Simulation summary

UGa3 (Pm-3m, cubic), Cd_{Ga}, on 1 of 24 sublattice sites by HSE12s → mean density of states in a window of roughly ±0.4 eV centred on E_F 0.299 states/eV per atom, total magnetic moment per cell 0.000 μB
PrCoGe3 (I4mm), (100) surface, 4.2 Å film by DFT (PBEsol) (remark: doubtful) → mean density of states in a window of roughly ±0.2 eV centred on E_F 1.807 states/eV per atom, spin polarization ratio near the Fermi energy 66.99 %, largest local magnetic moment (spin contribution) 2.072 μB